CdZnSSe (Pmm2), neutral selenium-on-sulfur antisite defect (Se_S), biaxial ε_∥ = +0.75% on (100) ≡ {100}_tet, 32 atoms/cell, μ_i from the pure elements; DFT-PBEsol; defect formation energy: 0.20 eV